DFT results

Formula  Space group  Case  Functional  Result
Li2VSeS  No. 35  (2+2) SL  DFT-PBEsol  density 3.200 g/cm³; mean distance to the nearest neighbour 2.414 Å; lattice constant a 7.829 Å; lattice constant b 8.251 Å; lattice constant c 11.30 Å; mean distance from Se to its 6 nearest neighbours 2.501 Å
GeSi2  No. 141  -  DFT-PBE  shear modulus (Hill average) 57.65 GPa; Young's modulus (Hill average) 139.3 GPa; elastic constant C11 164.6 GPa; elastic constant C12 24.53 GPa; elastic constant C13 50.36 GPa; elastic constant C33 137.0 GPa